DFT results

- W at the Σ7 (321) symmetric tilt boundary with a [-111] tilt axis in fcc iridium, number of solute atoms per unit GB area = 1.21 nm⁻²: GGA-PBEsol (remark: the same calculation in r2SCAN missed its lab check; the solute's site lies off the boundary plane) minimum segregation energy over all sites, relative to the most stable bulk Ir site (negative if bound) 0.00 eV